Simulation summary

With r²SCAN+rVV10, we obtain for GaAl2AsSe3 in Pmm2 a net moment of 0.00 μB per atom.

Calculations on SrCdBi2 in I4/mmm, tetragonal with r²SCAN+rVV10 yield a net moment of 0.00 μB per atom.